Q: What does PBE give for Cu substituting for Zn in MgZnO2 [P-4m2] (1 in 8)?
A: The lattice constant a is 3.271 Å, the lattice parameter c is 4.581 Å, the doped-site bond distance d_avg, averaged over the 4 nearest neighbours is 2.017 Å and the relative change in volume per atom is -0.127 %.

Task: estimate the PBE result for LaY [R3m].
Answer: lattice constant a 3.686 Å, lattice parameter c 53.17 Å, theoretical density 5.443 g/cm3, average nearest-neighbor distance 3.601 Å and closest atom–atom distance 3.541 Å

Q: What does PBE give for IrCoGeSi [P2_1]?
A: The lattice constant a is 4.643 Å, the cell parameter along the b axis is 4.767 Å, the lattice parameter c is 4.793 Å, the theoretical density is 11.02 g/cm3, the average nearest-neighbor distance is 2.355 Å and the angle between the a and c axes of the conventional cell is 91.25 deg.

Q: What does PBEsol give for Pt-site Zn (Zn_Pt) in L12 NiPt3 (8.33% Zn)?
A: The lattice constant a is 3.814 Å, the doped-site bond distance d_avg, averaged over the 12 nearest neighbours is 2.684 Å and the relative change in volume per atom is -0.880 %.